First-principles data

When BaSrZnWO<sub>6</sub> (F-43m) is calculated with HSE, the highest Γ-point phonon frequency without LO–TO splitting (HSE06) is 862 1/cm.